Compound & Symmetry & Method & Result \\
\hline
hexagonal Sc-Zn-In compound Sc$_{5}$ZnIn$_{3}$ & P6$_{3}$/mcm & DFT-r2SCAN & mean atomic volume 22.3 Å³/atom \\
wulfenite (PbMoO$_{4}$) & - & DFT-HSE06 & calculated direct band gap 3.89 eV; calculated band gap including spin-orbit coupling 3.59 eV; calculated direct gap E$_{g}$,dir with spin-orbit coupling included 3.73 eV \\